Calculated properties

Calculations on a pair made of Zr substituting for Hf and Zr substituting for Hf in HfO2 (Pca2_1) (charge -1, spin 1/2, about C1 symmetry, nucleus: Zr with 7 O at 2.08 to 2.27 Å, part of the defect and with the most spin) with HSE06 hybrid DFT (remark: hardly checked against measurements for such a metal; the electron may be partly the host's own; the orbital term is left out, and may be large; the isotropic part lacks core polarization) yield a ⁹¹Zr dipolar hyperfine term T (A∥ = a_iso + 2T) of -12.5 MHz.
Calculations on gaseous FeC8H28N2Si4 in the saturated vapor over solid Fe2(C4H14NSi2)4 (C4H14NSi2 has SMILES C[SiH](C)[N-][SiH](C)C) (molecular crystal, sp. gr. P-1, Z(primitive) = 1) with rev-vdW-DF2 (remark: this method missed its lab check on differences between like compounds; melting and decomposition are ignored; this method overstates metal-organics' vapor pressures, on average over tenfold; the crystal's bond lengths may be wrong, to judge by measurements; this functional's sublimation energies depend on the pseudopotentials) yield a vapor mole fraction yi at P_sat = 1 Torr of 0.34.
With harmonic transition-state theory on rev-vdW-DF2, we obtain for the reaction cyclo[CCH(O)CH2CH2CCHCH2CH2]* + O* → cyclo[CCCH2CH2CCH(O)CH2CH2]* + OH* on Ir(100) (remark: this method missed its lab check on barriers) a log10 of the site-normalized forward rate constant in s⁻¹ at unit coverages, 200 °C of 2.1, a log10 of the site-normalized forward rate constant in s⁻¹ at unit coverages, 300 °C of 4.0, a log10 of the site-normalized forward rate constant in s⁻¹ at unit coverages, 400 °C of 5.3 and a log10 of the reverse rate constant in s⁻¹ at 300 °C, per site at unit coverages of -0.3.
Calculations on an O atom (bonded to 4 In; 3.70 Å from the defect) at an O vacancy holding two H (charge 0; as two H on metals; the missing O was bonded to 3 In; nearest metals In at 2.0 Å, In at 2.1 Å, In at 2.2 Å, In at 3.3 Å and Zn at 3.3 Å) in amorphous In-Zn oxide (In:Zn = 5:1) with HSE06 on r²SCAN geometries (remark: such values missed their lab check; a learned potential made the glass) yield a ¹⁷O quadrupole coupling constant (C_Q) of 2.16 MHz.
With r²SCAN ΔSCF, we obtain for an added N atom (bonded to 2 Ti at 1.78 to 1.96 Å and 1 Hf at 2.05 Å; 1.5 Å into the monoclinic HfO2(010) from the electrode's outer plane) at N on O's site (1.5 Å into the monoclinic HfO2(010) from the electrode's outer plane) in a stack of monoclinic HfO2(010) between TiN(001) electrodes with 7.5 more O per nm² (remark: atoms' shifts narrowly missed their lab check; one small model of the interface; includes a wider rearrangement of the stack) a N 1s CEBE (zero at EF, scale calibrated to one measured line) of 395.41 eV and a N 1s BE shift vs. the mean BE inside the defect-free electrode of -1.65 eV.
Calculations on Ni substituting for Ti in rutile (TiO2) (charge 0, atom: Ti with 6 O at 1.93 to 2.00 Å, 3.5 Å from the defect) with PBEsol ΔSCF on r²SCAN geometries (remark: such values missed their lab check, which had only other elements; metastable, as the same atoms form a lower defect; the ground state's spin is unsure) yield a Ti 2p core-level binding energy shift from the defect-free crystal of -0.04 eV.
Calculations on the reaction N(g) → N(surface) on aluminum (100) surface, bare before adsorption, with 0.8 × 10¹⁴ N atoms/cm² adsorbed (1.27 nm² supercell) with r²SCAN+rVV10 (remark: this method missed its lab check; a rebuilt layer, which a real surface needn't reach) yield a coverage-averaged reaction energy, 0 → this coverage of -5.99 eV.
Calculations on a Ge vacancy near the interface of Al2O3 on Ge(001) (3.3 Å into the Ge from interface 1, the upper (001) face of Ge against Al2O3, at a site bonded to 4 Ge) with TASK (remark: one site in one model; the defect moves or rebonds away from this site; its rebonding leaves an atom further out short of a bond; not converged with the cell's size; a charge may be bound only by the small cell; the same calculation in HSE06 missed its lab check) yield an effective electron correlation energy, U_eff, of the defect in charge state -2 of 0.45 eV.
With HSE06 hybrid DFT, we obtain for a pair made of Ge substituting for Al and Ca substituting for Al in alpha-Al2O3 (charge +2, spin 1, about C1 symmetry, nucleus: Ge with 6 O at 1.87 to 1.93 Å, part of the defect, 5.3 Å from the atom with the most spin) (remark: the isotropic part lacks core polarization) an isotropic hyperfine coupling A_iso of the ⁷³Ge nucleus of 0.12 MHz and an anisotropic ⁷³Ge hyperfine coupling constant b (A∥ = a + 2b) of -0.02 MHz.
Calculations on the reaction Ru(EtCp)(dmpd)* → Ru(CH3C(CH2)CHC(CH2)CH2)(EtCp)* + H* on Ru(10-15) precovered with 1.2 dmpd per nm² (1.69 nm² cell, dmpd: 2,4-dimethylpentadienyl) with r²SCAN+rVV10//rev-vdW-DF2 (remark: the same calculation in rev-vdW-DF2 missed its lab check on clean surfaces' barriers) yield an energy barrier for the surface reaction from the adsorbed initial state of 0.60 eV and an apparent activation energy relative to the gas-phase reactant of -2.09 eV.
Calculations on an ordered monolayer of the alkyne C6H10 (Ge-H* + R-C≡CH → Ge-CH=CHR*, R = butyl) on H-capped Ge(111) (every first-layer Ge bearing a single H) with optB88-vdW on rev-vdW-DF2 geometries (remark: not checked against measurements; a small difference, which magnifies errors) yield a reaction energy per additional molecule as coverage goes from 3.61 to 4.81 nm⁻² (negative if favourable) of -2.6 eV.
Calculations on the gas-phase protolysis TaCl5 + CH3SH → Ta(CH3S)Cl4 + HCl with CCSD(T)//ωB97X-D3(BJ) (remark: the same calculation in ωB97M-V missed its lab check on activation energies; its basis overbinds saddles with such heavy atoms, so the barrier is probably too low) yield an enthalpy barrier at 298 K with respect to the free reactants on the singlet potential energy surface of 16.2 kJ/mol.
Calculations on a pair made of Y substituting for Hf and P substituting for Si in HfSiO4 (I4_1/amd) (charge 0, atom: Y with 8 O at 2.22 to 2.43 Å, part of the defect) with r2SCAN meta-GGA yield an Y Bader charge q (ground state) of 2.30 e.
With RPBE//r²SCAN+rVV10, we obtain for the reaction N-H* + N-Si(NH2)3* → (N)2Si(NH2)2* + NH3 (condensation; following N-H* + SiCl4 → N-SiCl3* + HCl and then N-SiCl3* + NH3 → N-SiCl2(NH2)* + HCl and then N-SiCl2(NH2)* + NH3 → N-SiCl(NH2)2* + HCl and then N-SiCl(NH2)2* + NH3 → N-Si(NH2)3* + HCl; the grafted Si is bonded to one NH of the surface) on (0001) face of β-Si3N4 bearing 6.0 NH2 and 6.0 NH per 100 Å² (cell area 1.50 nm²) (remark: not checked against measurements; includes a rearrangement after desorption; the by-product is still bonded) a desorption energy of the gas-phase product of -1.70 eV.
With B3LYP-D4/C-PCM, we obtain for the first reaction intermediate for OH⁻(aq) cleaving the Si-Si bond of SiH(SiH3)2-SiH3 (a silicon cluster model) (no further explicit waters, etchant at 1 mol/L, associative path; at this point: adduct) a d(Si–Si) for the bond to the leaving group of 2.852 Å, a new Si–O bond length of 1.750 Å and a new bond–leaving group bond angle of 171 deg.
With HSE06 hybrid DFT, we obtain for a pair made of Cu at an interstitial site and C substituting for O in low quartz (SiO2) (charge-state-specific ground-state geometry) (remark: the supercell may bias an open shell's anisotropy; not checked against measurements) a P_min (q = 0), lowest principal value of the elastic dipole tensor Pij (P > 0 for expansion) of 2.6 eV, an intermediate eigenvalue of the elastic dipole tensor in charge state 0 (positive for lattice expansion) of 3.9 eV and a largest principal value of the elastic dipole tensor in charge state 0 (positive for lattice expansion) of 9.5 eV.
Calculations on the C-site vacancy in the interface region of SiO2 on a 4H-SiC(1-100) substrate (0.2 Å from interface 2 inside the 4H-SiC, coordinated by 1 O and 3 Si) with HISS (remark: one site in one model; a metastable level in HSE06; the defect moves or rebonds away from this site; includes a wider rearrangement of the stack; the same calculation in HSE06 missed its lab check) yield an E(+2/+1) − EV in terms of the 4H-SiC valence band edge of 0.72 eV and an E(+1/0) − EV in terms of the 4H-SiC valence band edge of 0.45 eV.
With RPBE, we obtain for Ti cluster with 6 atoms on Ag(111) (not reacted with the substrate) (remark: the same calculation in r2SCAN+rVV10 missed its lab check; rests on an intact structure that is metastable against reacting with the surface; the program warned about an electronic state) an energy of the heaped or upright form relative to the flat-lying form of -0.83 eV.
Calculations on an In atom (bonded to 6 O at 2.03 to 2.37 Å) in a-In–Ga–Zn–O with cation ratio In:Ga:Zn = 2:1:3 (melt-quench model no. 4, without defects) with r2SCAN meta-GGA (remark: such values missed their lab check, which had only other elements; a learned potential made the glass; the sign means little, as η is near 1) yield a ¹¹⁵In quadrupole coupling C_Q (eQV_zz/h) of -339 MHz and an EFG asymmetry parameter η of 0.95.
Calculations on one Ar atom captured by the C monovacancy in Ti2AlC (P6_3/mmc) (nearest neighbors of Ar: 6 Ti) with RPBE on rescaled r²SCAN geometries (remark: not checked against measurements) yield a binding energy Eb between the vacancy and the Ar interstitial (zero-point vibrations omitted, positive if binding is favourable) of 0.10 eV and a trapping energy of interstitial argon at the vacancy (positive if trapping is favourable, including r2SCAN zero-point energy) of 0.08 eV.
Calculations on an AbbA BcA HfSSe/GaSe bilayer, HfSSe on top with its Se plane facing GaSe, then Hf, then S (stacking written from the bottom layer up, anion sites capitalized, lattice mismatch fully accommodated by strain) with rev-vdW-DF2 (remark: not checked against measurements; sensitive to the choice of valence shells) yield a van der Waals gap (distance between facing atomic planes) of 3.135 Å.
Calculations on a surface Zr atom (bonded to 5 O, and to O of the adsorbate; 1.2 Å below the adsorbate-free surface's top heavy atom) beside intact adsorbed CF3COOH on surface-hydroxylated m-ZrO2(-111) (4.5 OH_br/nm²) (adsorbed at a surface density of 0.75 × 10¹⁴ per cm²) with PBEsol ΔSCF on r²SCAN+rVV10 geometries (remark: its lab check passed, but had no case like this; its calibration, in a metal, may not carry over; at best metastable, as a reacted form is lower; a bond of the surface opens; less sure for a transition metal in a compound) yield a Zr 3d5/2 binding energy (referenced to the vacuum level of the adsorbate-free surface, calibrated to one measured line) of 186.10 eV.
Calculations on As substituting for In in cubic InP (F-43m) (charge state +1, 1 unpaired electron, free-carrier scattering neglected, defect concentration 1 × 10²⁰ cm⁻³, T = 300 K, RTA) with r²SCAN + T-matrix and Boltzmann transport (remark: this method missed its lab check on dopants that give free carriers; the defect's scattering is probably a little low; leaves out scattering by the defect's spin or reorientation) yield a phonon frequency at 50% cumulative lattice thermal conductivity of 0.97 THz and a phonon mean free path at 50% cumulative thermal conductivity of 280 nm.
Calculations on a pair made of Au at a substitutional site and Al at a substitutional site in Si-I (charge 0, spin 1, about C3v symmetry, nucleus: Au with 3 Si at 2.42 Å and 1 Al at 2.56 Å, part of the defect and with the most spin) with DD-PBE0 on HSE06 geometries (remark: transition-metal guests' couplings missed their lab check; the ground state is unsure; the orbital term is left out, and may be large) yield an isotropic hyperfine parameter a for ¹⁹⁷Au of -32.3 MHz and a ¹⁹⁷Au anisotropic hyperfine coupling b (A∥ = a + 2b) of -9.22 MHz.
With r2SCAN meta-GGA, we obtain for an O atom (bonded to 1 Ga and 3 Zn; 3.62 Å from the defect) at an O vacancy holding one H (charge +1; as H on metal; the missing O was bonded to 2 Ga and 1 Zn; nearest metals Zn at 1.9 Å, Ga at 2.0 Å, Ga at 3.1 Å, Zn at 3.3 Å and Zn at 3.5 Å) in amorphous Ga-Zn-O with Ga:Zn = 1:1 (remark: not checked against measurements; a learned potential made the glass; without the cell's charged background, about 0.2 eV higher per unit of positive charge; with the core hole its sign may differ) an initial-state O 1s core-level binding energy shift relative to the O average in the defect-free film of 0.41 eV and an initial-state O 1s core-level binding energy shift relative to the same atom in the defect-free structure of 0.09 eV.
Calculations on the aqueous cleavage of the Si-Si bond of SiH2F-SiH3 (a cluster model of silicon) by F⁻ (3 further explicit waters, etchant at 1 mol/L, associative path) with ωB97M-V/SMD//B3LYP-D4 (remark: this method missed its lab check; no saddle was found, so a constrained structure stands in for it) yield an electronic energy change from the separated reactants to the third transition state, in which a new Si–O bond is formed of -0.4 kJ/mol.
With r²SCAN with half a core hole, we obtain for an O atom (of a hydroxyl; neighbours Ga at 1.97 Å (which has 4 O), Zn at 1.98 Å (4 O); H at 0.979 Å; 0.98 Å from the defect) at interstitial H (charge +1; as a hydroxyl; nearest metals Zn at 2.3 Å, Ga at 2.4 Å, Ga at 2.8 Å, Zn at 3.0 Å and Zn at 3.1 Å) in amorphous Ga-Zn-O with Ga:Zn = 1:2 (remark: such values missed their lab check; a learned potential made the glass; includes a lasting rearrangement of the glass) an oxygen K-edge absorption threshold shift ΔE relative to the same atom in the absence of the defect of 2.12 eV and a shift of the intensity-weighted mean energy of the O K-edge absorption vs. the same atom with the defect absent of 1.06 eV.
Calculations on the gas-phase protolysis SiH(N(CH3)2)3 + HCl → SiHCl(N(CH3)2)2 + HN(CH3)2 with transition-state theory with Eckart tunneling on PBE0-D3(BJ)//ωB97X-D3(BJ) (remark: the same calculation in ωB97M-V missed its lab check on rates; overstated, as the saddle lies below the reactants) yield a log10 k at 100 °C (high-pressure limit, k in cm³ molecule⁻¹ s⁻¹) of -14.8, a log10 k at 200 °C (high-pressure limit, k in cm³ molecule⁻¹ s⁻¹) of -14.6, a log10 k at 300 °C (high-pressure limit, k in cm³ molecule⁻¹ s⁻¹) of -14.5 and a log10 k at 400 °C (high-pressure limit, k in cm³ molecule⁻¹ s⁻¹) of -14.4.
Calculations on a surface Ru atom (bonded to 6 Al and 4 Ru, and to Pt of the adsorbate; level with the adsorbate-free surface's top heavy atom) beside intact adsorbed Pt(MeCp)Me3 on pristine RuAl (110) facet (adsorbed at a surface density of 1.00 × 10¹⁴ per cm²) with r²SCAN ΔSCF on r²SCAN+rVV10 geometries (remark: its lab check passed, but had no case like this; partly dissociated, with a bond stretched by over 18%; its calibration, in a metal, may not carry over; at best metastable, as a reacted form is lower) yield a binding energy of the Ru 3d5/2 photoemission line (zero at the Fermi level, calibrated using one measured line) of 278.75 eV.
Calculations on a Ga atom (bonded to 5 O at 1.89 to 2.07 Å) in amorphous In-Ga-Zn oxide (In:Ga:Zn = 3:2:1) (defect-free, quenched sample 3) with r2SCAN meta-GGA (remark: such values missed their lab check; a learned potential made the glass) yield a ⁷¹Ga quadrupole coupling constant (C_Q) of 9.1 MHz and an EFG asymmetry parameter η of 0.69.
With HSE06-D3(BJ)//r²SCAN+rVV10, we obtain for the reaction H2O(g) → OH* + H* (dissociative adsorption) at the two atoms of one dimer (bare C and bare C) on otherwise H-terminated diamond(001)-(2×1) surface (1.01 nm² supercell) (remark: not checked against measurements) an adsorption energy before reaction (negative if bound) of -0.31 eV and a reaction energy relative to the separated reactants of -3.06 eV.
Calculations on the transition state of the gas-phase protolysis TiCpCl3 + HI → TiCl3I + CpH (reaction path with spin multiplicity 1) with ωB97X-D3(BJ) yield a magnitude of the imaginary wavenumber of 350 1/cm and a sum of Hirshfeld atomic charges Σq over the fragment from reactant 1 of 0.06 e.